Simulation summary

formula, symmetry, case, functional, remark, result
low quartz (silica), -, "Li interstitial (Li_{i}), net spin 1 μB at charge 0 and 0 μB at charge -1", r2SCAN, one charge is never the lowest (negative U); such energies were too low in their lab check, vertical photoionization energy (electron release from charge -1) 3.48 eV; vertical emission energy if radiative (hole capture at charge -1) 3.13 eV
disilicon dinitride oxide, "Cmc2_1, #36", "O-site vacancy (V_{O}), net spin 1 μB at charge -1 and 0 μB at charge -2", HSE06, a lower electronic state was found; such energies were too low in their lab check, vertical photoionization energy (electron release from charge -2) 2.02 eV; vertical emission energy if radiative (hole capture at charge -2) 4.58 eV